Crystal, Space group, Functional, Remark, Result
orthorhombic SrMg14VO16, Pmmm, r²SCAN+U, -, formation energy -2.88 eV/atom
MoNi3Pt3, P63/m, r²SCAN, -, "electrons per atom (filled shells, Mo 4d) 5.2; band centre from the Fermi level (filled shells, Mo 4d) -3.52 eV; electrons per atom (filled shells, Ni 3d) 8.8; band centre from the Fermi level (filled shells, Ni 3d) -1.87 eV; electrons per atom (filled shells, Pt 5d) 8.9; band centre from the Fermi level (filled shells, Pt 5d) -4.01 eV"
CeTe2, P4/nmm, r²SCAN+rVV10, -, mean Bader charge (Ce) 1.67 e; mean Bader charge (Te) -0.83 e
K2VH2F8, P21/c, r²SCAN+U, -, Curie temperature 0.18 K; mean field temperature 0.27 K; Curie Weiss temperature 0.27 K; magnon bandwidth 0.26 meV; spin wave stiffness 0.63 meV Å²; exchange stiffness 0.00 pJ/m
RbMgInCl6, P312, r²SCAN, -, r2SCAN gap without the coupling 4.55 eV
cubic Rb2InPuO6, Fm-3m, HSE06, -, computed band gap 2.61 eV
orthorhombic ZrSb, Cmcm, r²SCAN, -, magnetic moment 0.06 μB/atom
orthorhombic Zr3RuO, Cmcm, r²SCAN, -, shear modulus 73.9 GPa; Young's modulus 193 GPa; Poisson ratio 0.31; density 7.73 g/cm³; hydrostatic bulk modulus 167 GPa; universal anisotropy index 0.66
tetragonal V4MoRu, P4/mmm, r²SCAN, "metallic, and in good metals electrons carry most of the heat", bulk over shear modulus 2.62; longitudinal sound speed 6.61 km/s; transverse sound speed 3.33 km/s; mean sound speed 3.73 km/s; Debye temperature 466 K; minimum lattice thermal conductivity 1.3 W/(m K)
tetragonal ThSbSe, P4/nmm, r²SCAN+rVV10, -, nearest neighbours (Sb–Sb) 3.02 Å; nearest neighbours (Th–Se) 3.03 Å
CaAgSn2Se4, P2/m, r²SCAN+rVV10, -, volume 24.8 Å³/atom
Ba3Br5Cl, C2/c, r²SCAN+rVV10, -, field gradient Vzz (Cl) -0.095 ×10²¹ V/m²; field gradient's asymmetry (Cl) 0.63; quadrupole coupling size (Cl) 0.187 MHz; highest NQR line (Cl) 0.100 MHz
apatite-type Ba5Os3O15Cl, -, r²SCAN, -, other spins edge below the valence band top 1.23 eV; other spins edge above the conduction band bottom 0.03 eV
monoclinic CuGaMo2O8, C2/c, r²SCAN shifted to the HSE06 gap, -, refractive index at 589 nm (along b) 2.97; refractive index at 589 nm (at 27° from c) 3.51; refractive index at 589 nm (at 27° from a) 3.93
orthorhombic BaAgSn2, Cmcm, r²SCAN, -, field gradient Vzz (Ba) -2.87 ×10²¹ V/m²; field gradient's asymmetry (Ba) 0.27; quadrupole coupling size (Ba) 16.4 MHz; highest NQR line (Ba) 8.30 MHz; field gradient Vzz (Ag) -2.89 ×10²¹ V/m²; field gradient's asymmetry (Ag) 0.31
SrNi2Zn3, Cmcm, r²SCAN, -, elastic constant (C44) 54.9 GPa; elastic constant (C55) 33.5 GPa; elastic constant (C66) 10.9 GPa